| Formula | Symmetry | Case | Functional | Calculated minimum vertical gap between the valence and conduction bands [eV] | observed |
|---|---|---|---|---|---|
| cotunnite (PbCl2) | #62 | on the r2SCAN+rVV10 structure | QSGW with the vertex | 6.21 | band gap = 4.86 eV (orthorhombic, 5 K, from n=1 and n=2 excitons, assumed hydrogenic, exciton series) |